First-principles data

MEAM (force field) run on CoFeNi (P3m1) finished: elastic constant C44 = 65.64 GPa